monoclinic Ba8 N2 Pt1 in C2/c by r2SCAN+rVV10 → volume 49.5 Å³/atom
rhombohedral Eu1 Nb2 O11 V2 in R-3m by r2SCAN meta-GGA → magnetisation 0.34 T, spin polarisation at Fermi level 76 %
monoclinic Ag1 Cl5 Hg1 Tl1 in C2/c by r2SCAN+rVV10 → band centre from the Fermi level (filled shells, Hg 5d) -5.93 eV, electrons per atom (filled shells, Cl 3p) 5.5, band centre from the Fermi level (filled shells, Cl 3p) -2.30 eV
orthorhombic Fe1 Hf1 Si1 in Pnma by r2SCAN meta-GGA → plasma frequency 1.43 eV, rms Fermi velocity 2.46 ×10⁵ m/s, resistivity times mean free path 64.3 ×10⁻¹⁶ Ω m², lowest plasma frequency 1.33 eV, highest plasma frequency 1.59 eV, resistivity times mean free path along best axis 53.7 ×10⁻¹⁶ Ω m²